Computed values

formula  symmetry  system  theory  formation energy [eV]
HfNbCSn  P-3m1  point defect V(C)[0] (next to 6 Hf), 32-atom host supercell, chemical potentials taken from the elemental phases  SevenNet-l3i5 (machine-learned potential)  2.58
Cr6AlP  Pm-3  point defect V(Al)[0], 32-atom host supercell, chemical potentials taken from the elemental phases  DFT (PBEsol)  2.78